Simulation summary

Task: estimate the r²SCAN result for chlorine at the (20$\bar{2}$1)[1$\bar{2}$10] symmetric tilt grain boundary in hcp ruthenium (one segregated atom for every 0.72 nm² of boundary) (remark: not checked against measurements; the host has moments that may be an artifact).
Answer: surface binding energy of the solute relative to a substitutional site in bulk Ru, negative for binding, at the most stable site on either fracture surface -6.55 eV